At the DFT (r2SCAN) level, La₂₁Mn₈Sn₇C₁₂ (space group Fm-3m) (remark: With all its spins parallel, the crystal lies 13 meV per spin above this order in r2SCAN, which is far less than in the model. So its spins don't follow the model, and none of these values can be relied on) shows an average spin moment per Mn atom including induced moments of 2.25 Bohr magnetons.

At the r²SCAN+U level, SrNiCoF₆ (space group P-31c) shows an average spin moment per Ni atom including induced moments of 2 Bohr magnetons and an average spin moment per Co atom including induced moments of 3 Bohr magnetons.

According to DFT (r2SCAN), RuP (space group Pnma) has an average spin moment per Ru atom including induced moments of 0.26 Bohr magnetons.

According to r²SCAN+U+rVV10, MoSCl₃ (space group C2/c) has an average spin moment per Mo atom including induced moments of 2 Bohr magnetons.